{"compound": "Ge2Ga2Te5", "space_group": "P-3m1", "system": "+1.2% biaxial strain in the (0001) plane", "method": "r2SCAN+rVV10", "strain perpendicular to the (0001) plane [%]": -0.992}
{"compound": "Cd8Se5Te3", "space_group": "P3m1, No. 156", "system": "-3% (0001) biaxial strain", "method": "DFT-PBEsol", "strain perpendicular to the (0001) plane [%]": 2.762}
{"compound": "CoNi2TeO6", "space_group": "R3, No. 146", "system": "+1.5% (0001) biaxial strain", "method": "DFT-PBE", "strain perpendicular to the (0001) plane [%]": -1.508}
{"compound": "HgTe", "space_group": "P3221", "system": "+2.25% biaxial strain in the (0001) plane", "method": "DFT-PBEsol", "strain perpendicular to the (0001) plane [%]": -1.977}
{"compound": "W4S7Se", "space_group": "P3m1, No. 156", "system": "+1% (0001) biaxial strain", "method": "PBE+D3(BJ)", "strain perpendicular to the (0001) plane [%]": -0.326}
{"compound": "MoC (molybdenum monocarbide)", "space_group": "P3m1, No. 156", "system": "+3% (0001) biaxial strain", "method": "DFT (LDA)", "strain perpendicular to the (0001) plane [%]": -2.725}
{"compound": "CaMg2Sb2", "space_group": "P-3m1, No. 164", "system": "+0.75% (0001) biaxial strain", "method": "DFT-PBEsol", "strain perpendicular to the (0001) plane [%]": -0.503}
{"compound": "YNb3C3", "space_group": "P-6m2, No. 187", "system": "-1.5% (0001) biaxial strain", "method": "DFT-PBE", "strain perpendicular to the (0001) plane [%]": 1.238}